DFT results

According to r2SCAN+rVV10//rev-vdW-DF2, a MeCp adlayer on the Ru(0001) surface (1.59 nm² surface supercell) (remark: not checked against measurements) has a mean formation energy per adsorbate (0.6 per nm², against CH4(g) and H2(g)) of 4.51 eV, a mean formation energy per adsorbate (1.3 per nm², against CH4(g) and H2(g)) of 4.58 eV, a mean formation energy per adsorbate (1.9 per nm², against CH4(g) and H2(g)) of 4.67 eV, a mean formation energy per adsorbate (2.5 per nm², against CH4(g) and H2(g)) of 4.76 eV, a mean formation energy per adsorbate (3.1 per nm², against CH4(g) and H2(g)) of 5.30 eV and a mean formation energy per adsorbate (4.4 per nm², against CH4(g) and H2(g)) of 6.04 eV.